DFT results

Calculations on Mg at the Si position adjacent to Al at the Si position (MgSi–AlSi) in 4H-CSi (No. 186) (ground-state structure at each charge state q) with r²SCAN (remark: the spin is unsure; not checked against measurements) yield a P$_{min}$ (q = 0), lowest principal value of the elastic dipole tensor P$_{ij}$ (P > 0 for expansion) of 13.7 eV, an intermediate principal elastic dipole component, charge 0 (sign convention: positive = expansive) of 15.3 eV and a largest principal value of the elastic dipole tensor in charge state 0 (positive for lattice expansion) of 17.3 eV.
With HSE06 ΔSCF, we obtain for an O atom (bonded to 1 Si at 1.60 Å and 1 Ga at 1.84 Å with an angle of 130°; 5.0 Å from the defect's centre; 0.9 Å into the amorphous SiO2 from the interface) at an N vacancy (charge +1; 3.4 Å into the GaN from the interface) in a stack of SiO$_2$ on (1$\bar{1}$00) GaN (remark: atoms' shifts narrowly missed their lab check; one small model of the interface) an O 1s core-level shift with respect to the mean binding energy in the interior of a-SiO$_2$ without the defect of -0.65 eV.
Calculations on the reaction Al(CH$_3$CH(CH$_2$)CH$_3$)F* → Al(CH$_3$CH(CH$_2$)CH$_3$)* + F* on Al-terminated D023-ZrAl$_3$(110) with harmonic transition-state theory on rev-vdW-DF2 (remark: this method missed its lab check on barriers) yield a log10 of the forward rate constant in s⁻¹ at 200 °C of 8.9, a log10 of the forward rate constant in s⁻¹ at 300 °C of 9.7, a log10 of the forward rate constant in s⁻¹ at 400 °C of 10.2 and a log₁₀(k_−1/s⁻¹), reverse step, per site with θ = 1 for each reacting adsorbate, T = 300 °C of 11.2.
Calculations on an ordered monolayer of C6H6O (R-OH → RO* + ½ H2, R = phenyl) on (111) face of bare silver (surface density 4.63 molecules per nm², 2 in each cell) with rev-vdW-DF2 (remark: this kind of calculation missed its lab check; such changes were mostly too negative) yield a Φ$_{coated}$ − Φ$_{uncoated}$ of -0.16 eV.